First-principles data

Hf3Ge2 (space group P4/mbm)
functional: SCAN
near-Fermi-level density of states (DOS, window half-width ≈ 0.4 eV): 0.622 states/eV per atom

AlCd2AgTe4 (space group Pmm2), bismuth replacing tellurium (Bi_Te) (next to 1 Ag, 1 Al and 2 Cd), site fraction 1/16
functional: r2SCAN+D3(BJ)-ATM
remark: doubtful
near-Fermi-level density of states (DOS, window half-width ≈ 0.4 eV): 0.128 states/eV per atom

Ti2ZrHfSi8 (space group Amm2)
functional: r2SCAN
near-Fermi-level density of states (DOS, window half-width ≈ 0.4 eV): 0.247 states/eV per atom

gamma-pentatantalum trisilicide
functional: PBEsol
near-Fermi-level density of states (DOS, window half-width ≈ 0.4 eV): 0.619 states/eV per atom

MoWGeSi3 (space group Cm)
functional: revTPSS
near-Fermi-level density of states (DOS, window half-width ≈ 0.4 eV): 0.142 states/eV per atom

PtNi3GeSi3 (space group Pm), Pd substituting for Ni (next to 2 Ge, 4 Ni and 4 Si), 16.7% Pd
functional: WC
near-Fermi-level density of states (DOS, window half-width ≈ 0.4 eV): 0.293 states/eV per atom

BiSb3Te6 (space group Cm), neutral Sb interstitial, 30-atom cell
functional: r2SCAN
near-Fermi-level density of states (DOS, window half-width ≈ 0.4 eV): 0.243 states/eV per atom

NiCoSi4 (space group Imma), neutral silicon-site vacancy (V_Si) (next to 1 Co and 3 Ni), calculated in a cell of 24 atoms
functional: r2SCAN
near-Fermi-level density of states (DOS, window half-width ≈ 0.4 eV): 0.304 states/eV per atom